Compound; Symmetry; Case; Method; Result
Ti2W2CN; I-4m2; (100) surface, 4.2 Å film; r²SCAN; "average nearest-neighbor distance ⟨dNN⟩ 2.039 Å; separation of the film's two opposite outermost atomic planes 2.857 Å; closest atom–atom distance 1.973 Å"
Hf2Nb2CN3(110) surface; P2/m, #10; 5.3 Å film; r²SCAN; "average nearest-neighbor distance ⟨dNN⟩ 2.126 Å; separation of the film's two opposite outermost atomic planes 4.054 Å; closest atom–atom distance 2.069 Å"
Sn2PtS4Se2; Cm; sheet, 2 layers; HSE06+D3; "average nearest-neighbor distance ⟨dNN⟩ 2.485 Å; vertical distance between the top and bottom atoms 9.101 Å; average interlayer spacing 6.042 Å"
ZrWMoN2(010) surface; Cc, #9; 5.2 Å film; r²SCAN; "average nearest-neighbor distance ⟨dNN⟩ 2.037 Å; separation of the film's two opposite outermost atomic planes 4.273 Å; closest atom–atom distance 1.918 Å"